ZrTi2Mn [P4/mmm], (110) surface, 8.5 Å film; r²SCAN; E_surf: 1.98 J m⁻²
MgPd4Sn2 (0001) surface [R-3m, no. 166], film 21.7 angstroms in thickness; PBEsol; E_surf: 0.78 J m⁻²
NiAgCu4 (10-10) surface [P-3m1, no. 164], film 9.0 angstroms in thickness; HSE06 (remark: doubtful: it includes the strain energy of another functional's geometry); E_surf: 1.12 J m⁻²
RhIn2 (101) surface [I4/mcm, no. 140], film 10.7 angstroms in thickness; r²SCAN (remark: doubtful: it includes the strain energy of another functional's geometry); E_surf: 0.86 J m⁻²
FePd3Cu [Cmcm], (001) surface, 3.9 Å film; HSE06 (remark: doubtful: it includes the strain energy of another functional's geometry); E_surf: 1.58 J m⁻²
SnBr2 [P63/m], (0001) surface, 8.8 Å film; r2SCAN+SOC (remark: doubtful: it includes the strain energy of another functional's geometry); E_surf: 0.10 J m⁻²
PbCd3Se2Te2 [Amm2], (010) surface, 15.1 Å film; HSE06; E_surf: 0.13 J m⁻²
BaSr2Ca3 [P4/mmm], (110) surface, 13.0 Å film; HSE06 (remark: doubtful: it includes the strain energy of another functional's geometry); E_surf: 0.34 J m⁻²